Computed values

Au3Se5 (P1) by r2SCAN+rVV10 → density of states at the Fermi level 0.070 per eV per atom
iron cobalt silicide FeCo6Si3 (P2_1/m, no. 11) by DFT-r2SCAN → 46 component of the elastic stiffness tensor in Voigt notation 36.8 GPa
thallium aluminum sulfide TlAl3S5 (C2/m, no. 12) by DFT-HSE06 → theoretical min. direct gap 3.20 eV, theoretical Eg^SOC 2.45 eV, theoretical minimum direct band gap with spin-orbit coupling 3.13 eV
intermetallic WAl6 (Cmcm, no. 63) by DFT-r2SCAN → shear modulus 55.8 GPa, Young's modulus 142 GPa, Poisson's ratio (μ) 0.28, mass per unit volume 4.90 g/cm^3, inverse volume compressibility 105 GPa, universal anisotropic index 0.38